DFT results

Crystal	Space group	Case	Theory	Remark	Result
B1 CeSb	-	(001) face, 9.4 Å slab	optPBE-vdW	-	electronic density of states near the Fermi level (within about 0.2 eV) 2.542 states/eV per atom; spin polarisation near the Fermi level 88.34 %; maximum atom-resolved spin moment 0.863 Bohr magnetons
LaRhPdP2	-	(100) surface slab, film thickness ~8 Å, plane indexed on the ordered lattice	PBEsol+SOC	-	electronic density of states near the Fermi level (within about 0.2 eV) 0.613 states/eV per atom
Y3PdZn3Ge2	P-62m	(10-10) face, 17.8 Å slab	HSE06	-	electronic density of states near the Fermi level (within about 0.2 eV) 0.301 states/eV per atom
Sr2Ni4GeSi	P-3m1	-	GGA-PBEsol	-	electronic density of states near the Fermi level (within about 0.2 eV) 0.612 states/eV per atom; VRH shear modulus G 37.37 GPa; Young's modulus (Voigt–Reuss–Hill average) 97.39 GPa; c11 197.1 GPa; c12 78.83 GPa; c13 27.02 GPa
Ba2Pt2Al	R-3m	(10-10) surface, 5.0 Å film	GGA-PBEsol	doubtful: the cells may differ in a second way, such as a distortion that only some of them made, so their differences needn't come from the stated change	electronic density of states near the Fermi level (within about 0.2 eV) 0.595 states/eV per atom
SrAg3Ga	I4mm	(100) face, 9.4 Å slab	LDA	doubtful	electronic density of states near the Fermi level (within about 0.2 eV) 0.392 states/eV per atom
PtAg3	-	(010) surface slab, approximately 8 Å thick, {110} in cubic notation, with copper replacing the outermost silver	GGA-PBEsol	-	electronic density of states near the Fermi level (within about 0.2 eV) 0.419 states/eV per atom
YMnPdSi2	-	(100) film, about 8 Å thick	HSE06	-	electronic density of states near the Fermi level (within about 0.2 eV) 0.337 states/eV per atom; spin polarisation near the Fermi level 46.96 %; maximum atom-resolved spin moment 3.980 Bohr magnetons
Ag7Cu3	P4/mmm	(110) face, 8.1 Å slab	GGA-PBEsol	-	electronic density of states near the Fermi level (within about 0.2 eV) 0.264 states/eV per atom
CoAl3	P4_2/mnm	(100) face, 12.4 Å slab	LDA	-	electronic density of states near the Fermi level (within about 0.2 eV) 0.489 states/eV per atom
Zr2C	R-3m	-	GGA-PBEsol	-	electronic density of states near the Fermi level (within about 0.2 eV) 0.507 states/eV per atom; average Fermi velocity 3.961 10⁵ m/s
YAu2Ga2	P4/nmm	(100) surface, 6.4 Å film	MS1	-	electronic density of states near the Fermi level (within about 0.2 eV) 0.679 states/eV per atom
SnSb3Te6	Cm	nanosheet, number of layers: 2	HISS	-	electronic density of states near the Fermi level (within about 0.2 eV) 0.278 states/eV per atom
IrNi	R-3m	-	r2SCAN+rVV10	-	electronic density of states near the Fermi level (within about 0.2 eV) 1.331 states/eV per atom; average Fermi velocity 3.929 10⁵ m/s
LaSc2Ga2	I4/mmm	(100) surface, 6.6 Å film	r2SCAN+SOC	-	electronic density of states near the Fermi level (within about 0.2 eV) 1.307 states/eV per atom
Hf4CN	I4_1md	(110) face, 8.0 Å slab	vdW-DF2	-	electronic density of states near the Fermi level (within about 0.2 eV) 0.757 states/eV per atom